{"compound": "aqueous [Pt(C6H5N3)(H2O)3]²⁺", "system": "square planar, singlet, ligand bound by 1 ring N, protonated at ring N; ligand, in any protonation state: benzotriazole", "method": "ωB97M-V/SMD//B3LYP-D4 with no outer waters", "Wiberg bond order between platinum and the coordinated ring nitrogen": 0.52, "minimum platinum–water Wiberg bond index": 0.31, "largest Wiberg index between platinum and any aqua ligand": 0.38}